SnGe [P63mc] by SevenNet-l3i5 (machine-learned potential) → structural energy difference relative to the P2 form -139.6 meV atom⁻¹
α-Ga2O3 [R-3c], +2.4% uniaxial strain along [11-20], other dimensions held by DFT-PBEsol → E_strain 5.598 meV atom⁻¹, axial stress under uniaxial loading (tensile positive) 8.737 GPa